Calculated properties

Within HSE06, a sheet of ScFeCl6 (-1% biaxial strain in its plane) is found to have an ionization potential of 8.69 eV.
Within MACE-MPA-0 (machine-learned potential), Hf<sub>2</sub>TaC<sub>2</sub>N [P-3m1] is found to have a B<sub>0</sub> of 302 GPa.
Sn4S2SeTe [Cmmm] (on the lattice of Pb4S2SeTe) was studied in PBEsol, where its ⟨d<sub>NN</sub>⟩ equals 3.013 Å and its average Sn-site bond length (6 nearest neighbors) equals 3.046 Å.
Within PBE, RhAuPb<sub>4</sub> [I422] (+2% biaxial strain in the (001) plane) is found to have a unit-cell parameter a of 7.256 Å, a cell length c of 5.760 Å, a crystallographic density D<sub>x</sub> of 12.36 g/cm3, a ⟨d<sub>NN</sub>⟩ of 3.015 Å, a shortest Pb nearest-neighbour distance of 3.083 Å and a longest Pb–neighbour distance in the first coordination sphere of 3.855 Å.
ZrTaV2N4 [R-3m] was studied in PET-OMAD-S (machine-learned potential), where its shear modulus (VRH average) equals 105.1 GPa, its Hill-averaged Young's modulus equals 280.2 GPa, its C11 equals 404.7 GPa, its C12 equals 183.8 GPa, its C13 equals 250.1 GPa and its C33 equals 344.0 GPa.
Cs<sub>2</sub>MoNaF<sub>6</sub> [Fm-3m] was studied in PBE, where its shear modulus (VRH average) equals 16.60 GPa, its Hill-averaged Young's modulus equals 42.76 GPa, its C11 equals 51.60 GPa, its C12 equals 24.55 GPa, its C44 equals 19.04 GPa and its max. atomic spin moment m<sub>s</sub> equals 1.706 μB.
HfZr<sub>5</sub>Au<sub>2</sub>Ag [Fmm2] (+1.5% biaxial strain in the (001) plane) was studied in r²SCAN, where its D(E) averaged from about 0.2 eV below to about 0.2 eV above E<sub>F</sub> equals 0.481 states/eV per atom, its strain-induced change in total energy equals 3.157 meV per atom and its half-trace of the in-plane stress tensor (compression negative) equals 1.673 GPa.
FeBi<sub>2</sub>O<sub>4</sub> [P4/ncc] was studied in PBE+U, where its net magnetic moment μ equals 0.00 μB/atom.